Calculated properties

orthorhombic PbSi2CGe2 (space group Imm2) by HSE06 -> formation energy per atom 0.49 eV per atom
trigonal PbCdSe2 (space group P3m1) by HISS -> computed E_g^dir 2.015 eV